Computed values

| Formula | Case | Theory | Remark | Result |
|---|---|---|---|---|
| an O vacancy with added H near the interface of amorphous ZrO2 on amorphous Al2O3 | 0.6 Å into the amorphous ZrO2 from interface 1 | HSE06 hybrid DFT | one site in one model; the glass itself may hold the carrier; a nearby site is lower; a lower state of another sort isn't counted; this method missed its lab check | transition level above valence band of amorphous ZrO2 (+1/0) 4.49 eV |
| MgO(111) surface carrying 13.1 bridging OH groups per nm² | band of the rock of CH3 bonded to N (the 2nd highest in wavenumber of 3 such; 3 modes per cell) at the reacting site after the step O-H* + Hf(NMe2)4 → O-Hf(NMe2)3* + HNMe2, lateral cell size 0.9 nm² | r2SCAN+rVV10 | such values missed their lab check in r2SCAN+rVV10; the product may have lower forms | harmonic wavenumber of the band's lowest mode 1144 cm-1; harmonic wavenumber of the band's highest mode 1150 cm-1 |
| amorphous In-Ga-Zn-O (In:Ga:Zn = 4:1:1) | Ga atom (bonded to 4 O; 2.85 Å from the defect) at interstitial H (charge +1; as a hydroxyl; nearest metals Zn at 2.4 Å, Zn at 2.5 Å, In at 2.6 Å, Ga at 2.6 Å and Ga at 2.8 Å) | r2SCAN meta-GGA | such values missed their lab check; a learned potential made the glass; the sign means little, as η is near 1 | quadrupole coupling C_Q of ⁷¹Ga 11.3 MHz; field-gradient asymmetry η 0.93 |
| β-Si<sub>3</sub>N<sub>4</sub> (0001) surface without adsorbates | C atom (bonded to N and 3 C) of intact adsorbed Ta(NtBu)(NEt2)3, surface concentration Γ = 0.67 nm⁻² | HSE06 ΔSCF on r2SCAN+rVV10 geometries | not checked against measurements; the surface is metastable, as it has a lower form | core-level C 1s binding-energy shift (relative to C bonded to N and 3 C in gaseous Ta(NtBu)(NEt2)3) 1.03 eV |
| amorphous indium-zinc oxide (5:1 In:Zn) | O atom (bonded to 4 In; 2.25 Å from the defect) at interstitial H (charge +1; as a hydroxyl; nearest metals Zn at 2.5 Å, In at 2.6 Å, In at 2.7 Å, In at 2.9 Å and In at 3.1 Å) | HSE06 on r2SCAN geometries | such values missed their lab check; a learned potential made the glass | quadrupole coupling C_Q of ¹⁷O -2.47 MHz |
| α-quartz SiO2(10-10) with 7.6 vicinal silanols per nm² | etch step (*O)2Si(OH)2 + H2O(g) → (*O)Si(OH)3 + *OH (H2O breaking the Si-O back bond; once the site has reacted with 1 H2O), 1.31 nm² cell | r2SCAN+rVV10 | charges from the smooth valence density | Bader charge of the reacting Si atom at the transition state 3.23 e; Bader charge of the reacting H atom at the transition state 0.70 e |
| hexagonal ZnO (P63mc) with Mn substituting for 2.78% of the Zn atoms (1.2×10²¹ cm⁻³) | periodic dopants in the neutral charge state, lattice vectors of the r2SCAN-relaxed undoped host, spin-orbit effects omitted | LAK on r2SCAN geometries | not checked against measurements | share of the conduction band edge on Mn 1.3 %; spin splitting of the conduction band edge (minority minus majority) 0.034 eV |
| orthorhombic GeSe | Ge-site vanadium | HSE06 hybrid DFT | - | distance from the V atom to its nearest neighbour, Se (charge 0) 2.58 Å; displacement of the V atom from the lattice site (charge 0) 0.78 Å |